Computed values

AM05 predicts that a neutral copper-site vacancy (V$_{\mathrm{Cu}}$) in PdCuIn$_{4}$ (I422, tetragonal) (24-atom supercell) has an electronic DOS in a window of about ±0.4 eV centered on the Fermi energy of 0.417 states/eV per atom. hybrid DFT (HSE06) predicts that a neutral barium-site vacancy (V$_{\mathrm{Ba}}$) in Ba$_{2}$Au$_{3}$AgGa$_{4}$ (P$\bar{4}$m2, tetragonal) (30-atom supercell) has an electronic DOS in a window of about ±0.4 eV centered on the Fermi energy of 0.446 states/eV per atom. hybrid DFT (HSE06) gives a neutral copper-site vacancy (V$_{\mathrm{Cu}}$) in Ta$_{2}$CuAl$_{5}$ (P4/mmm, tetragonal) (32-atom supercell) an electronic DOS in a window of about ±0.4 eV centered on the Fermi energy of 0.388 states/eV per atom. r²SCAN+D3(BJ) gives a neutral copper interstitial (Cu$_{\mathrm{i}}$) in HfZrCu$_{2}$Sn$_{4}$ (P4mm, tetragonal) (32-atom supercell) an electronic DOS in a window of about ±0.4 eV centered on the Fermi energy of 0.357 states/eV per atom.